| Compound | Space group | System | Theory | Result |
|---|---|---|---|---|
| monoclinic In3TeSeS | Cm | - | r2SCAN+D3(BJ) | cell parameter a 20.72 Å; lattice constant b 4.072 Å; lattice parameter c 10.04 Å; mass density 5.168 g cm⁻³; average distance from each atom to its closest neighbor 2.629 Å; β (conventional cell) 117.8 degrees |
| monoclinic ordered W0.25Mo0.75O3 | Pm | (001) biaxial strain, ε = +1% | rVV10 | cell parameter a 3.946 Å; lattice constant b 3.768 Å; lattice parameter c 13.94 Å; mass density 5.316 g cm⁻³; average distance from each atom to its closest neighbor 1.786 Å; minimum distance from W to its nearest neighbors 1.711 Å |
| orthorhombic HfPtGe2 | Pmn21 | (001) biaxial strain, ε = -1% | DFT (r2SCAN) | cell parameter a 3.766 Å; lattice constant b 5.743 Å; lattice parameter c 6.533 Å; mass density 12.20 g cm⁻³; average distance from each atom to its closest neighbor 2.619 Å; minimum distance from Ge to its nearest neighbors 2.590 Å |
| trigonal ZrTaNb2N4 | P3m1 | (0001) biaxial strain, ε = +2.4% | DFT (r2SCAN) | cell parameter a 3.081 Å; lattice parameter c 11.05 Å; mass density 9.399 g cm⁻³; average distance from each atom to its closest neighbor 2.233 Å; minimum distance from N to its nearest neighbors 2.206 Å; maximum first-shell bond length around nitrogen 2.303 Å |
| rhombohedral AuGaSbCl | R3m | P = 1.5 GPa | DFT-PBE | cell parameter a 4.083 Å; lattice parameter c 20.48 Å; mass density 7.142 g cm⁻³; average distance from each atom to its closest neighbor 2.749 Å |
| monoclinic Cd6ZnSTe6 | Cm | (100) biaxial strain, ε = +1% | DFT-PBEsol | cell parameter a 14.73 Å; lattice constant b 4.523 Å; lattice parameter c 13.56 Å; mass density 5.681 g cm⁻³; average distance from each atom to its closest neighbor 2.689 Å; minimum distance from Cd to its nearest neighbors 2.539 Å |
| monoclinic ordered Sn0.125Si0.375Ge0.5 | Cm | (100) biaxial strain, ε = +0.75% | DFT (r2SCAN) | cell parameter a 14.97 Å; lattice constant b 4.030 Å; lattice parameter c 7.004 Å; mass density 4.386 g cm⁻³; average distance from each atom to its closest neighbor 2.439 Å; minimum distance from Ge to its nearest neighbors 2.410 Å |
| orthorhombic ordered In0.5Ga0.25Al0.25Sb | Pmm2 | under uniaxial strain of -2% in the [010] direction | DFT (LDA) | cell parameter a 4.443 Å; lattice constant b 8.703 Å; lattice parameter c 6.328 Å; mass density 5.520 g cm⁻³; average distance from each atom to its closest neighbor 2.673 Å; minimum distance from Sb to its nearest neighbors 2.629 Å |
| HfZrSn2Se8 | C2 | -2% biaxial strain in the (010) plane | DFT-PBEsol | cell parameter a 7.991 Å; lattice constant b 11.11 Å; lattice parameter c 7.994 Å; mass density 5.330 g cm⁻³; average distance from each atom to its closest neighbor 2.529 Å; minimum distance from Sn to its nearest neighbors 2.552 Å |
| trigonal Cd3HgZn2Te6 | P3m1 | P = 6 GPa | DFT-PBE | cell parameter a 4.357 Å; lattice parameter c 21.85 Å; mass density 6.631 g cm⁻³; average distance from each atom to its closest neighbor 2.663 Å; minimum distance from Te to its nearest neighbors 2.583 Å; maximum first-shell bond length around tellurium 2.747 Å |
| trigonal La5YO9 | P3m1 | (11-20) biaxial strain, ε = +1.5% | DFT-PBE | cell parameter a 3.933 Å; lattice parameter c 18.70 Å; mass density 6.245 g cm⁻³; average distance from each atom to its closest neighbor 2.403 Å; minimum distance from Y to its nearest neighbors 2.252 Å; maximum first-shell bond length around yttrium 2.313 Å |
| monoclinic Y4MnO7 | C2/m | - | PBE+U | cell parameter a 12.66 Å; lattice constant b 3.945 Å; lattice parameter c 8.976 Å; β (conventional cell) 133.0 degrees |
| monoclinic WMo2N3 | C2/m | (001) biaxial strain, ε = +3% | DFT-PBEsol | cell parameter a 15.17 Å; lattice constant b 2.913 Å; lattice parameter c 5.580 Å; mass density 11.25 g cm⁻³; average distance from each atom to its closest neighbor 2.176 Å; minimum distance from W to its nearest neighbors 2.167 Å |
| rhombohedral TiWN2 | R-3m | P = 1.5 GPa | DFT-PBE | cell parameter a 3.003 Å; lattice parameter c 15.17 Å; mass density 10.93 g cm⁻³; average distance from each atom to its closest neighbor 2.129 Å; minimum distance from N to its nearest neighbors 2.112 Å; maximum first-shell bond length around nitrogen 2.180 Å |
| tetragonal ordered Zn0.5Hg0.5Te | P-4m2 | - | DFT-PBEsol | cell parameter a 4.431 Å; lattice parameter c 6.311 Å; mass density 6.984 g cm⁻³; average distance from each atom to its closest neighbor 2.682 Å |
| rhombohedral LaGaSe3 | R-3c | - | DFT-PBE | cell parameter a 7.364 Å; lattice parameter c 15.99 Å; mass density 5.911 g cm⁻³; average distance from each atom to its closest neighbor 2.680 Å; shortest interatomic distance involving Ga 2.605 Å |